Calculated properties

With r2SCAN+U, we obtain for PtMn2Ba3O9 (R-3m, #166) a Mn–O nearest-neighbor distance of 1.92 Å, a Pt–O nearest-neighbor distance of 2.01 Å and a Ba–O nearest-neighbor distance of 2.83 Å.

With r2SCAN+rVV10, we obtain for OsY6I10 (P-1, #2) an Y–Os nearest-neighbor distance of 2.55 Å and an Y–I nearest-neighbor distance of 2.99 Å.

With r²SCAN, we obtain for Eu3Ir4Ge4 (I-43m) an Ir–Ge nearest-neighbor distance of 2.38 Å and a Eu–Ge nearest-neighbor distance of 3.14 Å.

With r²SCAN, we obtain for AlZn3Pt4Ca2 (P-4m2, #115) a Pt–Zn nearest-neighbor distance of 2.48 Å, a Pt–Al nearest-neighbor distance of 2.52 Å and a Ca–Zn nearest-neighbor distance of 3.14 Å.